Calculated properties

| Formula | System | Theory | Remark | Bader net atomic charge (NAC) of Zr [e] | Total Bader charge of the ligands [e] | Outward displacement of the Zr atom [Å] | d_min(Zr–surface) [Å] | Number of surface atoms still bonded to the Zr atom |
|---|---|---|---|---|---|---|---|---|
| surface-fluorinated monoclinic ZrO2(-111) (F coverage: 18.0 atoms/nm²) | top Zr atom (originally bonded to 6 F; already out on the surface, 6.4 Å from its lattice site) carrying 3 OH (the surface has 3 F fewer), on a reconstructed surface, cell area 1.33 nm² | r2SCAN+rVV10 | a state may be metastable; includes a rearrangement of the surface; the surface has many rebuilt forms, and lower ones may exist; the surface is metastable, as it has a lower form | 2.79 | -1.92 | -2.73 | 2.05 | 4 |